DFT results

Task: estimate the r2SCAN-D4//ωB97X-D3(BJ) result for gaseous MnCp2 (remark: a ground state's spin is unsure).
Answer: energy of the doublet relative to the sextet -11.2 kJ/mol